Simulation summary

Compound, Symmetry, Case, Method, Remark, Result
CaCuSn, #44, "geometry optimized at the r²SCAN level, axis convention a < c < b", r²SCAN, -, ballistic conductance per area (across the (001) plane) 0.216 ×10¹⁵ S/m²; ballistic conductance per area (across the (100) plane) 0.387 ×10¹⁵ S/m²; ballistic conductance per area (across the (010) plane) 0.217 ×10¹⁵ S/m²; ballistic conductance per area (across the (110) plane) 0.382 ×10¹⁵ S/m²; ballistic conductance per area (across the (101) plane) 0.351 ×10¹⁵ S/m²; ballistic conductance per area (across the (011) plane) 0.219 ×10¹⁵ S/m²
MoCo2B4, Immm, -, GGA-PBEsol, not checked against measurements, ballistic conductance per area (across the (001) plane) 0.396 ×10¹⁵ S/m²; ballistic conductance per area (across the (100) plane) 0.524 ×10¹⁵ S/m²; ballistic conductance per area (across the (010) plane) 0.594 ×10¹⁵ S/m²; ballistic conductance per area (across the (110) plane) 0.577 ×10¹⁵ S/m²; ballistic conductance per area (across the (101) plane) 0.520 ×10¹⁵ S/m²; ballistic conductance per area (across the (011) plane) 0.584 ×10¹⁵ S/m²
Li₂Sn₅, #127, r2SCAN-relaxed structure, r2SCAN + spin-orbit coupling, -, ballistic conductance per area (across the (001) plane) 0.625 ×10¹⁵ S/m²; ballistic conductance per area (across the (100) plane) 0.633 ×10¹⁵ S/m²; ballistic conductance per area (across the (110) plane) 0.579 ×10¹⁵ S/m²; ballistic conductance per area (across the (101) plane) 0.646 ×10¹⁵ S/m²; ballistic conductance per area (across the (111) plane) 0.665 ×10¹⁵ S/m²
WPt2, Immm, -, TASK, not checked against measurements, ballistic conductance per area (across the (001) plane) 0.510 ×10¹⁵ S/m²; ballistic conductance per area (across the (100) plane) 1.19 ×10¹⁵ S/m²; ballistic conductance per area (across the (010) plane) 0.739 ×10¹⁵ S/m²; ballistic conductance per area (across the (110) plane) 1.05 ×10¹⁵ S/m²; ballistic conductance per area (across the (101) plane) 1.15 ×10¹⁵ S/m²; ballistic conductance per area (across the (011) plane) 0.700 ×10¹⁵ S/m²
Nb₅B₆, #65, a < b setting, RPBE, not checked against measurements, ballistic conductance per area (across the (001) plane) 0.562 ×10¹⁵ S/m²; ballistic conductance per area (across the (100) plane) 0.623 ×10¹⁵ S/m²; ballistic conductance per area (across the (010) plane) 0.579 ×10¹⁵ S/m²; ballistic conductance per area (across the (110) plane) 0.624 ×10¹⁵ S/m²; ballistic conductance per area (across the (101) plane) 0.579 ×10¹⁵ S/m²; ballistic conductance per area (across the (011) plane) 0.563 ×10¹⁵ S/m²